DFT results

formula  space group  method  result
TlCuFeSe2  I-4m2  HSE06  calculated direct gap Eg^dir 1.83 eV
KZnSF  P63mc  HSE06  calculated direct gap Eg^dir 3.88 eV; calculated electronic band gap Eg with SOC included 3.86 eV
trigonal RbTlNpF₆  P3̄1c  HSE06  calculated direct gap Eg^dir 4.14 eV
triclinic C₁₄H₁₄IN₃  P1̄  HSE06  calculated direct gap Eg^dir 2.47 eV; calculated electronic band gap Eg with SOC included 2.19 eV; calculated minimum direct band gap with spin-orbit coupling 2.22 eV
monoclinic C₇H₆K₃N₃O₄PbS₃  P2₁/m  r2SCAN+rVV10  calculated direct gap Eg^dir 4.05 eV; calculated electronic band gap Eg with SOC included 3.59 eV
orthorhombic C₁₀H₁₀F₆N₂Ti  Ibam  HSE06  calculated direct gap Eg^dir 4.53 eV; calculated electronic band gap Eg with SOC included 4.53 eV
orthorhombic MnInCrO₄  Imma  r2SCAN+U  calculated direct gap Eg^dir 2.50 eV
CsHg2Br  P21/m  HSE06  calculated direct gap Eg^dir 2.17 eV; calculated electronic band gap Eg with SOC included 1.29 eV; calculated minimum direct band gap with spin-orbit coupling 2.04 eV